Calculated properties

- Σ11 (441)/(-2-25)[1-10] asymmetric tilt grain boundary in fcc Ag: r²SCAN (remark: a lower structure may exist; may depend on the cell's size) shortest Ag-Ag distance 2.69 Å